Computed values

A rhodium-on-zinc antisite defect (Rh_Zn) in O4 Rh2 Zn1 in Fd-3m, No. 227 was studied in r2SCAN with HSE06 band edges, where its ZPL for capture of a valence-band hole (initial charge state -1) equals 2.31 eV, its relaxation energy E_rel (hole capture, initial charge -1) equals 0.18 eV, its ⟨ħω⟩ (h⁺ capture, initial q = -1) equals 45 meV, its lower limit of the Huang-Rhys parameter for hole capture at q = -1 equals 3.9, its classical hole capture barrier (q = -1) equals 6.42 eV and its vertical emission energy for radiative hole capture by the -1 state equals 2.13 eV.
Within r2SCAN with HSE06 band edges, a sulfur self-interstitial (S_i) in In1 S2 Sc1 in R-3m, No. 166 (remark: further charges may be stable) is found to have a trap level E_t − E_v (0/2-) of 0.39 eV and a trap depth E_c − E_t (0/2-) of 0.44 eV.
A (010)-oriented surface of Ba3 S5 Si1 in Pnma, No. 62 (terminated by Ba over S) was studied in r2SCAN+rVV10, where its surface energy equals 0.59 J m-2.
A (010)-oriented surface of Cl9 Nd7 S6 in P2/c, No. 13 (terminated by 2 Cl over 2 Cl and 2 Cl) was studied in r2SCAN+rVV10, where its displacement of surface chlorine atoms away from the middle of the slab equals -0.08 Å.
A (11-20)-oriented surface of Ag5 O6 Pb2 in P-31m, No. 162 (terminated by Ag (out of Ag3Pb2) over 2 O and, on the other side, terminated by O over Ag2Pb2 (out of Ag3Pb2) and O) was studied in r2SCAN, where its γ_avg equals 0.56 J m-2 and its half the trace of the mean surface stress tensor (tensile positive) equals 0.7 N/m.
A magnesium-on-aluminum antisite defect (Mg_Al) in Al1 Cu1 Mg2 Se4 in I-42m, No. 121 (in the growth limit that most favours this defect) was studied in r2SCAN with HSE06 band edges (remark: further charges may be stable), where its defect formation energy with E_F halfway between the VBM and CBM equals 0.21 eV.
A sulfur-site vacancy (V_S) in Li4 P2 S6 in P-3m1, No. 164 (6i position, fractional coordinates 0.44, 0.56, 0.75) was studied in r2SCAN with HSE06 band edges (remark: further charges may be stable), where its zero-phonon line (ZPL) for electron capture at q = +1 equals 3.11 eV, its reorganisation energy λ for electron capture by a centre of charge +1 equals 0.94 eV, its avg. phonon energy (e⁻ capture at q = +1) equals 46 meV, its lower bound on the electron–phonon coupling strength (Huang–Rhys S) for electron capture at defect charge +1 equals 20.4, its classical energy barrier to non-radiative electron capture by the defect in charge state +1 equals 1.26 eV and its luminescence band maximum for radiative capture of an electron by the defect with charge +1 equals 2.17 eV.
Within r2SCAN+U, the (100) surface of CaNiP2O7 in P-1 (ending in O over O) is found to have a sphere-integrated magnetisation of the outermost nickel atoms of 1.71 μ_B.
Within HSE06, a nitrogen dopant on an oxygen site (N_O) in Li2C6H4O8S2·2H2O in P-1, No. 2 (2i position, fractional coordinates 0.11, 0.86, 0.65) (remark: further charges may be stable) is found to have a trap level E_t − E_v (0/-) of 1.54 eV and a trap depth E_c − E_t (0/-) of 2.64 eV.
Within r2SCAN, a (010)-oriented surface of Sn2 Ta1 in Fddd, No. 70 (terminated by a half layer of Ta2Sn2 over Sn) is found to have a surface energy of 1.22 J m-2.
A rhodium dopant on a molybdenum site (Rh_Mo) in molybdenite (MoS2) in P6_3/mmc, No. 194 was studied in r2SCAN+rVV10 with HSE06 band edges, where its number of unpaired electrons (q = 0) equals 1, its number of unpaired electrons (q = -1) equals 0.00 and its number of unpaired electrons (q = -2) equals 1.
Within HSE06, Al on Si's site next to N on C's site in 3C-SiC in F-43m is found to have a binding energy E_b (E_F at midgap, positive if bound) of 1.05 eV and a binding energy E_b (E_F at the CBM, positive if bound) of 1.05 eV.
A (11-21)-oriented surface of Ge2 Ti1 in P6_222, No. 180 (terminated by Ge2 Ti1 over Ge2 Ti1 and Ge2 Ti1) was studied in r2SCAN, where its surface energy equals 1.35 J m-2.
A (010)-oriented surface of I10 La6 Os1 in P-1, No. 2 (terminated by I over I and LaI, from the bulk band edges) was studied in r2SCAN+rVV10, where its electron affinity (EA) equals 3.75 eV.
Within DD-RSH-CAM, a copper-on-cadmium antisite defect (Cu_Cd) in wurtz-stannite Cu2CdSiSe4 is found to have a trap level E_t − E_v (0/-) of 0.79 eV and a trap depth E_c − E_t (0/-) of 1.34 eV.
A (001)-oriented surface of Cu2 Si1 in Immm, No. 71 (terminated by a half layer of Si over Cu) was studied in r2SCAN, where its displacement of surface silicon atoms away from the middle of the slab equals -0.15 Å.
Within PBE0, the complex formed by hydrogen in an interstitial position and hydrogen in an interstitial position (H_i–H_i) in zircon-type HfSiO4 is found to have a trap level E_t − E_v (2+/0) of 4.24 eV and a trap level E_t − E_v (0/2-) of 5.90 eV.
A gallium-on-copper antisite defect (Ga_Cu) in As2 Cu1 Ga3 Se2 in P-4m2, No. 115 was studied in r2SCAN with HSE06 band edges (remark: further charges may be stable), where its trap level E_t − E_v (2+/+) equals 0.94 eV, its trap depth E_c − E_t (2+/+) equals 0.03 eV, its trap level E_t − E_v (+/0) equals 0.96 eV and its trap depth E_c − E_t (+/0) equals 0.01 eV.
Within PBE0, the complex formed by a carbon dopant on an oxygen site and a hafnium dopant on a gallium site (C_O–Hf_Ga) in monoclinic Ga2O3 (remark: C_O–Hf_Ga(+5) may not be converged; the host may rearrange around C_O–Hf_Ga(+5)) is found to have a binding energy E_b ((C_O-Hf_Ga)^••••• from C_O^•••• + Hf_Ga^•, positive if bound) of -2.11 eV.
Within r2SCAN with HSE06 band edges, a bismuth-on-silver antisite defect (Bi_Ag) in rhombohedral AgBiSe2 (in the growth limit that most favours this defect) (remark: further charges may be stable) is found to have a defect formation energy with E_F halfway between the VBM and CBM of 0.29 eV.
Within r2SCAN with HSE06 band edges, hydrogen in an interstitial position (H_i) in As1 In1 Li4 O6 in C2, No. 5 is found to have a FWHM at 300 K of the luminescence from hole capture by a centre of charge -1 of 0.77 eV.
A (001)-oriented surface of Al1 La2 Ni2 Zn3 in Cm, No. 8 (terminated by a half layer of Zn over Zn and LaNi) was studied in r2SCAN, where its work function equals 3.91 eV.
Within HSE06, a (210)-oriented surface of F6 In1 La1 in Fm-3m, No. 225 (terminated by F over F and LaInF2, from the bulk band edges) is found to have an ionization potential (IP) of 10.52 eV.
Fe_i migration in As1 B1 (zinc-blende, net charge 0, unpaired electrons: 2) was studied in r2SCAN (remark: this method missed its lab check), where its migration energy for three-dimensional diffusion equals 2.07 eV.
A selenium-site vacancy (V_Se) in Hf1 Se3 in P2_1/m, No. 11 (Wyckoff 2e, fractional coordinates (0.61, 0.25, 0.83), defect formation energy minimized over allowed chemical potentials) was studied in r2SCAN+rVV10 with HSE06 band edges, where its defect formation energy ΔH_D,q (q = 0, E_F = E_V) equals 0.63 eV.
A (001)-oriented surface of delta-SrSiO3 (terminated by 2 O over O, from the bulk band edges) was studied in r2SCAN, where its electron affinity (EA) equals 0.82 eV.
A (10-1)-oriented surface of Se3 V2 in P2_1/m, No. 11 (terminated by Se over Se and VSe) was studied in r2SCAN, where its mean in-plane tensile surface stress equals 0.8 N/m.
An oxygen self-interstitial (O_i) in kieserite (MgSO4·H2O) was studied in DD-RSH-CAM, where its trap level E_t − E_v (2+/+) equals 2.91 eV, its trap depth E_c − E_t (2+/+) equals 7.89 eV, its trap level E_t − E_v (+/0) equals 3.10 eV, its trap depth E_c − E_t (+/0) equals 7.70 eV, its trap level E_t − E_v (0/-) equals 5.74 eV and its trap depth E_c − E_t (0/-) equals 5.06 eV.
Within r2SCAN with HSE06 band edges, Mg on Ga's site in Sr3Ga3SbSi2O14 in P321 (remark: further charges may be stable) is found to have a number of unpaired electrons (q = 0) of 1 and a number of unpaired electrons (q = -1) of 0.00.
Within HSE06, F on N's site next to Sn on Ga's site in wurtzite GaN in P63mc (remark: shallow levels aren't counted) is found to have a most positive stable charge state of 3 e and a minimum stable defect charge q of 1 e.
A (211)-oriented surface of Au1 Bi1 Zr6 in Pm-3, No. 200 (terminated by 2 Zr over Zr2AuBi) was studied in r2SCAN, where its surface energy equals 1.58 J m-2.
Within r2SCAN with HSE06 band edges, a titanium self-interstitial (Ti_i) in Ca2 O4 Ti1 in Pnma, No. 62 (remark: further charges may be stable) is found to have a trap level E_t − E_v (4+/3+) of 2.35 eV, a trap depth E_c − E_t (4+/3+) of 3.49 eV, a trap level E_t − E_v (3+/2+) of 3.30 eV, a trap depth E_c − E_t (3+/2+) of 2.53 eV, a trap level E_t − E_v (2+/+) of 3.97 eV and a trap depth E_c − E_t (2+/+) of 1.86 eV.